First-principles data

Pm-3m YB6(110) on Pnma PdGe(111) / r2SCAN+rVV10 / work of separation: 2.51 J m-2 / shortest distance across the interface: 2.05 Å / Φ(YB₆) − Φ(PdGe): 0.773 eV
I4/mmm Li₂CN₂(101)/R3̄m MgCN₂(011̄2) / r2SCAN+rVV10 / work of separation: 0.587 J m-2 / shortest distance across the interface: 1.97 Å / dipole-induced potential shift at the interface: -0.887 eV
Ca(111) on TiC(001) (rock salt structure) / r2SCAN+rVV10 / work of separation: 1.62 J m-2 / work of adhesion (limited to the metal's work of cohesion): 1.12 J m-2 / wetting angle: 0 degrees / interfacial distance: 2.32 Å
P6₃/mmc Sr(101̄1)/I4/m Ba₂CaWO₆(001) / r2SCAN+rVV10 (remark: this method failed a lab check: work of separation) / work of separation: 1.72 J m-2
F4̄3m GaAs(110)/Pm3̄m SrZrO₃(100), coincidence cell 3 / r2SCAN+rVV10 / work of separation: 0.850 J m-2 / shortest distance across the interface: 1.92 Å / dipole-induced potential shift at the interface: 1.81 eV
Pnma BaI₂(001)/P6₃/mmc MoTe₂(0001) / r2SCAN+rVV10 / work of separation: 0.253 J m-2 / shortest distance across the interface: 3.70 Å / dipole-induced potential shift at the interface: 0.220 eV
Fm3̄m MnS(100)/Fm3̄m SrCl₂(111), coincidence cell 3 / r2SCAN+rVV10 / work of separation: 0.274 J m-2 / shortest distance across the interface: 2.80 Å / dipole-induced potential shift at the interface: 0.251 eV
Im-3m Li(110) on Pm-3m HfIr3(100), fit 4 / r2SCAN+rVV10 / work of separation: 3.49 J m-2 / shortest distance across the interface: 2.56 Å / Φ(Li) − Φ(HfIr₃): -1.90 eV
Im3̄m Cr(111)/R3m InSe(0001), coincidence cell 2 / r2SCAN+rVV10 (remark: this method failed a lab check: work of separation) / work of separation: 2.11 J m-2
Fm3̄m PbTe(100)/Fm3̄m SrO(100) / r2SCAN+rVV10 / work of separation: 0.500 J m-2 / shortest distance across the interface: 2.26 Å / dipole-induced potential shift at the interface: 1.09 eV
C2/m Ni₃Sn₄(001)/I4̄2d AgGaTe₂(103) / r2SCAN+rVV10 (remark: this method failed a lab check: work of separation) / work of separation: 1.14 J m-2
Pm3̄m ThTe(111)/P6₃/mmc WSe₂(0001) / r2SCAN+rVV10 (remark: this method failed a lab check: work of separation) / work of separation: 1.23 J m-2
P6₃/mmc Er(0001)/R3̄m Y₂C(0001) / r2SCAN+rVV10 / work of separation: 2.19 J m-2 / shortest distance across the interface: 3.80 Å / Φ(Er) − Φ(Y₂C): -0.677 eV
Cmcm AgCuS(100) on R-3m NaYS2(0001), fit 2 / r2SCAN+rVV10 / work of separation: 0.545 J m-2 / shortest distance across the interface: 2.59 Å / dipole-induced potential shift at the interface: 2.35 eV
Cmcm TiSi₂(010)/P4̄2₁m BaSe₃(001), coincidence cell 2 / r2SCAN+rVV10 (remark: this method failed a lab check: work of separation) / work of separation: 2.02 J m-2
Cmcm YGe(010)/Pm3̄m VIr₃(110) / r2SCAN+rVV10 / work of separation: 4.24 J m-2 / shortest distance across the interface: 2.49 Å / Φ(YGe) − Φ(VIr₃): -2.12 eV
P3̄m1 PtSe₂(0001)/F4̄3m GaN(111)A / r2SCAN+rVV10 (remark: this method failed a lab check: work of separation) / work of separation: 0.754 J m-2
C2/c Nb₂O₅(001)/P6₃/mmc AgAlO₂(112̄0) / r2SCAN+rVV10 / work of separation: 1.13 J m-2 / shortest distance across the interface: 1.91 Å / dipole-induced potential shift at the interface: 1.78 eV
Cmcm ZrGe₂(010)/P4₂/nmc ZrO₂(101), coincidence cell 3 / r2SCAN+rVV10 (remark: this method failed a lab check: work of separation) / work of separation: 1.40 J m-2
Im3̄m Na(110)/P6/mmm VB₂(101̄1), coincidence cell 4 / r2SCAN+rVV10 / work of separation: 1.28 J m-2 / shortest distance across the interface: 2.57 Å / Φ(Na) − Φ(VB₂): -1.85 eV
Pm-3m LaAlO3(110) on Fm-3m LiI(110) / r2SCAN+rVV10 / work of separation: 0.647 J m-2 / shortest distance across the interface: 1.83 Å / dipole-induced potential shift at the interface: -0.346 eV
Pnma Co₂Si(100)/Pnma IrSi(011) / r2SCAN+rVV10 / work of separation: 4.01 J m-2 / shortest distance across the interface: 2.20 Å / Φ(Co₂Si) − Φ(IrSi): -0.847 eV
F4̄3m ScPtSb(110)/P2₁/c As₂Se₃(010) / r2SCAN+rVV10 / work of separation: 0.969 J m-2 / shortest distance across the interface: 2.57 Å / dipole-induced potential shift at the interface: -0.420 eV
Im3̄m Ta(110)/Ia3̄ Sc₂O₃(110), coincidence cell 2 / r2SCAN+rVV10 (remark: this method failed a lab check: work of separation) / work of separation: 1.85 J m-2